crystal  symmetry  system  functional  remark  result
adsorbed CCCHCCF2 → adsorbed CCCHCCF + adsorbed F on θ-CuAl2(101) with Al/Cu termination  -  -  harmonic transition-state theory on optB88-vdW//rev-vdW-DF2  the same calculation in rev-vdW-DF2 missed its lab check on barriers; the saddle has no imaginary mode on a rigid slab  log10 kf(200 °C) in s⁻¹ 6.3; log10 kf(300 °C) in s⁻¹ 7.4; log10 kf(400 °C) in s⁻¹ 8.1; log10 of the reverse reaction rate per site in s⁻¹ at unit coverages and 300 °C -6.8
amorphous oxide with a metal composition of In:Ga:Zn = 2:3:1  -  O atom (of a hydroxyl; neighbours Ga at 1.94 Å (which has 5 O), Zn at 2.04 Å (6 O); H at 0.981 Å; 0.98 Å from the defect) at interstitial H (charge -1; as a hydroxyl; nearest metals Ga at 2.4 Å, Zn at 2.6 Å, In at 2.8 Å, Ga at 3.0 Å and Ga at 3.1 Å)  HSE06 ΔSCF on r²SCAN geometries  a learned potential made the glass; metals trap two of the electrons, and in HSE06 such forms are almost never as stable as charge +1; includes a lasting rearrangement of the glass; without the cell's charged background, about 0.2 eV higher per unit of positive charge  O 1s core-level shift (CLS) from the mean O binding energy in the pristine film 0.65 eV
alpha-Al2O3  R-3c  Cl on O's site next to Zr on Al's site, charge +1, spin 1/2, about C1 symmetry, nucleus: Al with 6 O at 1.84 to 2.00 Å, 3.46 Å from the atom with the most spin  HSE  -  e²qQ/h of ²⁷Al -4.82 MHz; quadrupolar asymmetry parameter ηQ 0.41; atomic spin population (Voronoi partitioning) 0.005 electrons; s-projected spin magnetization within the atom's PAW sphere 0.002 electrons; p-orbital spin population in the atom's PAW sphere 0.002 electrons; d-projected spin magnetization within the atom's PAW sphere 0.001 electrons
polar orthorhombic (Pca21) ZrO2 with Al on 12.5% of the cation sites and compensating vacancies on 3.12% of the O sites, with the dopants filling adjacent cation planes in turn, normal to the polar phase's c axis  -  stress-free, Zr28Al4O62 cell  r²SCAN  not checked against measurements; the polar phase is strongly distorted  calculated energy band gap (counting any defect levels) 4.14 eV
clean (001) surface of germanium with 2×1 periodicity  -  reaction P(SiH3)3(g) → P(SiH3)2* + SiH3* (dissociative adsorption; the two halves go to facing atoms of two dimer rows) at whichever two nearby dimer atoms give the lowest path (bare Ge and bare Ge), periodic surface cell, 2.56 nm²  rev-vdW-DF2//r²SCAN+rVV10  r2SCAN+rVV10 missed its lab check on barriers  energy barrier measured from the adsorbed state 0.30 eV; transition state energy with respect to the isolated reactants -0.94 eV; barrier for the reverse reaction 0.34 eV
SiO2(101) (α-cristobalite, OSiMe3: 2.4 nm⁻², OH: 2.4 nm⁻²)  -  C atom (in a molecule with no bond to the surface; bonded to 3 H and O; C-O 1.39 Å; one of 3 alike) of intact adsorbed Hf(OMe)4, surface concentration Γ = 0.61 nm⁻²  r²SCAN ΔSCF on r²SCAN+rVV10 geometries  its lab check passed, but had no case like this; one of several forms of this termination  C 1s binding energy (referenced to the vacuum level of the adsorbate-free surface, calibrated to one measured line) 291.53 eV
S_N substitutional defect near the Al2O3/GaN(0001) interface  -  Ga-face GaN(0001)/Al2O3, interface no. 1, 4.1 Å on the GaN side  r²SCAN  one site in one model; shallow levels aren't counted  charge state with the lowest formation energy at every Fermi level in the GaN gap 1 e
HfSiO4  I41/amd  F on O's site, net spin 0 μB at charge +1 and 1 μB at charge 0  r²SCAN  one charge is never the lowest (negative U); one vibration describes it poorly; such values missed their lab check  S (q = +1, from the q = 0 geometry) 51; effective phonon frequency ħΩ for charge state +1 in the +1/0 configuration coordinate diagram 60 meV; effective phonon frequency ħΩ for charge state 0 in the +1/0 configuration coordinate diagram 40 meV; photoluminescence linewidth at 0 K for recombination of a valence-band hole with the defect in charge state 0 0.63 eV
thermally activated (plasma-free) ALD of NiSi on NiSi(111) exposing both Ni and Si, half-cycles in the order NiCl2, SiH2I2  -  doses: 10 Pa for 2 s then 100 Pa for 10 s, with 5 s purges  a mean-field microkinetic model on RPBE//rev-vdW-DF2 (worse than guessing on published processes)  this model missed its lab check; growth may be false or begin too cold, as the functionals may put it too far downhill; growth from the precursor alone may be false; some by-products' volatility is assumed; no growth of NiSi; not yet steady  net Ni gain per ALD cycle at a substrate temperature of 200 °C 0.00 atoms/nm²; net Si gain per ALD cycle at a substrate temperature of 200 °C 0.00 atoms/nm²
amorphous In2O3 (in cells of 150 atoms)  -  -  r²SCAN  a learned potential made the glass  fraction of 3-fold coordinated O atoms 24 %; fraction of 4-fold coordinated O atoms 75 %; fraction of 5-fold coordinated O atoms 1 %
cubic C  Fd-3m  substitutional sulfur impurity (S(C)), charge +1, spin 1/2, about C3v symmetry, nucleus: S with 4 C at 1.69 to 1.82 Å, part of the defect and with the most spin  HSE  the isotropic part lacks core polarization  isotropic component of the sulfur-33 hyperfine interaction 62.8 MHz; uniaxial hyperfine constant (A∥ − a)/2 of sulfur-33 34.1 MHz
amorphous oxide with a metal composition of In:Ga:Zn = 5:1:3  -  O atom (bonded to 3 In and 1 Zn; 2.96 Å from the defect) (the lower in coupling of 2 such) at an O vacancy with one H 3.8 Å away (charge -1; as H on metal; the missing O was bonded to 1 Ga and 2 Zn; the metals nearest to the vacant site are In at 1.6 Å, In at 1.8 Å, Zn at 1.9 Å, Zn at 3.5 Å and In at 3.6 Å)  LAK on r²SCAN geometries  such values missed their lab check; a learned potential made the glass; it may ionize in a larger cell; metals trap two of the electrons, and in HSE06 such forms are almost never as stable as charge +1  C_Q (e²qQ/h) of ¹⁷O 0.76 MHz
aniline adsorbed on GaN(0001), with three Cl for every four top Ga atoms  -  coverage 0.95 per nm², intact  HSE06-D3//r²SCAN+rVV10  not checked against measurements; the slab has an unscreened polarization field; a bond of the surface opens  energy of adsorption, negative when adsorption is favorable -0.82 eV
amorphous In-Ga-Zn oxide (In:Ga:Zn = 5:1:6)  -  O atom (bonded to 2 In and 2 Zn; 2.83 Å from the defect) at interstitial H (charge -1; as H on metal; nearest metals Zn at 1.7 Å, Zn at 1.8 Å, Zn at 2.9 Å, Zn at 2.9 Å and In at 3.1 Å)  LAK on r²SCAN geometries  such values missed their lab check; a learned potential made the glass; usually not the lowest form at this charge  C_Q (e²qQ/h) of ¹⁷O -3.53 MHz
Al8Mo3  C2/m  interstitial O next to a vacancy of Al, vacancy on the 4i Al site whose nearest neighbor is Mo at 2.55 Å, cell with β = 101°  PBEsol + defect scattering theory  not checked against measurements; only the initial slope, as a whole at.% may add far less; may not be converged with the cell's size  Δρ0,avg/c in the dilute limit 3740 μΩ cm per at.%
Sb-for-Si substitution at the CSL interface of tetragonal MoSi2(110) and TiN(111) (Ti-terminated)  -  most compressed Si site substituted (one solute per 0.71 nm²), 4:9 commensurate cells, misorientation 0.1°, TiN strains 0.9% and 0.6%  r²SCAN  not checked against measurements; an idealized interface, with no sites tried inside the TiN  ΔE_seg from a substitutional site in bulk MoSi2 (negative = attractive) 0.23 eV
H at an interstitial site in low-density amorphous InGaZnO4, ρ = 4.75 g cm⁻³  -  averaged over samples  HSE06 (relaxed in HSE06) + transition-state theory with r²SCAN prefactors  a learned potential made the glass; the activation energy is too high, to judge by measurements  log₁₀(D / cm² s⁻¹) at 100 °C for EF = E_CBM, including trapping at q = -1 -20.5; log₁₀(D / cm² s⁻¹) at 200 °C for EF = E_CBM, including trapping at q = -1 -16.6; log₁₀(D / cm² s⁻¹) at 300 °C for EF = E_CBM, including trapping at q = -1 -14.0; log₁₀(D / cm² s⁻¹) at 400 °C for EF = E_CBM, including trapping at q = -1 -12.2
hexagonal NbN  P-6m2  sodium diffusing by the vacancy mechanism, on the Nb sublattice, in a pair with one Nb vacancy  PBEsol on r²SCAN geometries  not checked against measurements; a structure wasn't relaxed in its final electronic state; activation energies built on it missed their lab check  in-plane migration barrier, (001) plane 2.63 eV; upper bound on the barrier to 3D long-range migration, Em 3.79 eV; maximum saddle-point energy of the dopant-moving jumps, with the lowest dopant–vacancy pair as zero 0.69 eV
reaction Rh(acac)(CO)2* + H* → Rh(CO)2* + Hacac* on Rh(211) precovered with 11.2 H per nm²  -  1.78 nm² cell, Hacac: acetylacetone (enol), acac: acetylacetonate  rev-vdW-DF2  this method missed its lab check on clean surfaces' barriers; the barrier may be too low, as DFT didn't follow the whole path; DFT didn't follow the whole path  ΔE‡ from the separately adsorbed reactants 0.43 eV
gas-phase silylation Pt(CH3)2(1,5-C8H12) + SiHCl3 → Pt(SiCl3)(CH3)(1,5-C8H12) + CH4  -  cod: 1,5-cyclooctadiene  transition-state theory with Eckart tunneling on PBE0-D3(BJ)//ωB97X-D3(BJ)  not checked against measurements  decadic logarithm of the reaction rate constant in cm³ per molecule per second at 100 °C in the high-pressure limit -23.4; decadic logarithm of the reaction rate constant in cm³ per molecule per second at 200 °C in the high-pressure limit -21.9; decadic logarithm of the reaction rate constant in cm³ per molecule per second at 300 °C in the high-pressure limit -20.8; decadic logarithm of the reaction rate constant in cm³ per molecule per second at 400 °C in the high-pressure limit -20.1
wurtzite AlN  P63mc  carbon–calcium complex (C(N)–Ca(Al)), spin-1/2 center with charge +1, near-Cs symmetry  HSE  this charge is never the stable one  total spin-up minus spin-down population of the Al atoms -0.01 electrons; total spin-up minus spin-down population of the C atoms -0.01 electrons; total spin-up minus spin-down population of the Ca atoms 0.05 electrons; total spin-up minus spin-down population of the N atoms 0.96 electrons
GaAlSb2  P-4m2  Ta on Al's site, an ordered alloy  r²SCAN+rVV10  -  distance between Ta and its nearest neighbor Sb in the +1 charge state 2.71 Å; off-center distance of the Ta dopant, charge state +1 0.04 Å; distance between Ta and its nearest neighbor Sb in the 0 charge state 2.73 Å; off-center distance of the Ta dopant, charge state 0 0.03 Å
Ga–P bond cleavage in Ga(OH)2(H2O)-PH2 (a cluster model of GaP) by HF in aqueous solution  -  adduct-free direct pathway, 1 M etchant, 3 added explicit waters  ωB97M-V/C-PCM//B3LYP-D4  this method missed its lab check; the change with temperature is unreliable; the metal has fewer neighbors than in many solids, so may react far more easily than its film; the metal may hold too few waters; ωB97M-V's barriers on metals are below measured ones  log10 k (Eyring, per bond, k in s⁻¹, 80 °C, 1 M etchant) 0.3
gas-phase abstraction Pt(CH3)3Cp + NH2 → Pt(CH2)(CH3)2Cp + NH3  -  -  transition-state theory with Eckart tunneling on ωB97M-V//ωB97X-D3(BJ)  not checked against measurements  log₁₀ reaction probability per collision (100 °C, high-pressure limit) -7.2; log₁₀ reaction probability per collision (200 °C, high-pressure limit) -6.7; log₁₀ reaction probability per collision (300 °C, high-pressure limit) -6.3; log₁₀ reaction probability per collision (400 °C, high-pressure limit) -6.0
bond-breaking step that turns adsorbed CH3CH2CH2C into adsorbed CH3CH2CHC plus hydrogen adatom on Co/Si-terminated CoSi2(110)  -  -  rev-vdW-DF2  -  dTS(C-H), breaking bond 1.72 Å; magnitude of the imaginary frequency at the transition state in the rigid-slab approximation 737 cm^-1; net Bader charge on the adsorbate in the activated complex -1.56 e; zero-point energy correction to the forward activation energy -0.15 eV
ordered Hf0.5Zr0.5O2  Pc  fluorine–fluorine complex (F(O)–F(O)), polar orthorhombic phase, Hf and Zr in alternate (001) planes, charge -1, spin 1/2, on the O site with 1 Hf and 2 Zr at a mean 2.11 Å and the O site with 1 Hf and 2 Zr at a mean 2.11 Å, about C1 symmetry, nucleus: F with 1 Hf at 2.11 Å and 2 Zr at 2.14 to 2.32 Å, part of the defect, 2.32 Å from the atom with the most spin  HSE  this charge is never the stable one; in a test radical the isotropic part was over 25% off the all-electron value  a_iso(¹⁹F) 40.4 MHz; ¹⁹F dipolar hyperfine coupling T (A∥ = A_iso + 2T) 22.3 MHz
4H-SiC  -  beryllium–germanium complex (Be(Si)–Ge(Si)), 4H polytype, charge -1, spin 1/2, on the hexagonal site of Si and the hexagonal site of Si, about C1 symmetry, nucleus: Ge with 4 C at 1.94 to 1.98 Å, part of the defect, 4.84 Å from the atom with the most spin  HSE  the isotropic part lacks core polarization  principal HFCC A(⁷³Ge), smallest in magnitude -0.23 MHz; germanium-73 hyperfine tensor eigenvalue with the middle absolute value 4.00 MHz; principal component of A(⁷³Ge) with the largest absolute value 4.16 MHz
initially bare MgO(100), then modified (O replaced by 2 F: 5.7 per nm²)  -  recoil ejection of MgF from the surface, kick along the outward normal to the group MgF as a whole with ligands that it shared with its neighbours, which has 1 Mg-O, 3 Mg-F and 2 F-Mg bonds to the surface and whose Mg lies 0.16 Å below the highest atom, 1.41 nm² cell at 0 K, one trajectory after a recoil of 16.85 eV  r²SCAN molecular dynamics  -  z(50.87 fs) − z(0) for MgF 3.51 Å; z(61.46 fs) − z(0) for MgF 4.01 Å; z(73.65 fs) − z(0) for MgF 4.51 Å; z(89.45 fs) − z(0) for MgF 5.05 Å; z(108.72 fs) − z(0) for MgF 5.55 Å; z(131.62 fs) − z(0) for MgF 6.03 Å
amorphous Ga-Zn oxide (Ga:Zn = 5:1)  -  O atom (bonded to 3 Ga; 2.39 Å from the defect) at an O vacancy holding two H (charge 0; as two H on metals; the missing O was bonded to 3 Ga; nearest metals Ga at 1.7 Å, Ga at 1.9 Å, Ga at 2.1 Å, Zn at 2.9 Å and Ga at 3.0 Å)  r²SCAN  not checked against measurements; a learned potential made the glass; with the core hole its sign may differ  initial-state O 1s core-level shift (CLS) from the mean O binding energy in the defect-free film -0.32 eV; O 1s BE shift (initial state only, same atom, defective minus pristine) 0.17 eV
Si4O5N2 on (001) silicon  -  Si atom (bonded to 3 O at 1.59 to 1.84 Å and 1 N at 1.67 Å; 2.8 Å from the defect's centre; 2.2 Å into the amorphous Si4O5N2 from the interface) at an O vacancy (charge +1; spin moment 1 μB; 4.7 Å into the amorphous Si4O5N2 from the interface) in a stack  PBEsol ΔSCF on HSE06 geometries  atoms' shifts narrowly missed their lab check; one small model of the interface; the mean of any spin-split line; atoms move off their sites; a bond of the stack has broken; the frozen core made Si's shifts 12% too large in test molecules; includes this model's interface dipole  binding-energy shift of the Si 2p photoemission line from its mean position in the defect-free Si interior 4.11 eV
acetylacetone (enol) adsorbed on hydroxylated tetragonal SrTiO3(001), SrO-ended, with 3.3 OH that bridge two Sr and 3.3 lattice OH per nm²  -  coverage 0.83 per nm², reacted: split into C5H7O2 (on Sr) and H (on O), 1 O-H bond opened  r²SCAN+rVV10  not checked against measurements; the real surface's reconstruction is left out; the surface is metastable, as it has a lower form; other products may be lower  reactive adsorption energy from the gas (negative if exothermic) -1.99 eV
gas-phase dissociative electron attachment e⁻ + Ti(GeH3)(NMe2)3 → Ti(GeH3)(NMe2)2 + NMe2⁻  -  -  ωB97M-V//ωB97X-D3(BJ)  not checked against measurements  thermodynamic threshold energy at 0 K 2.98 eV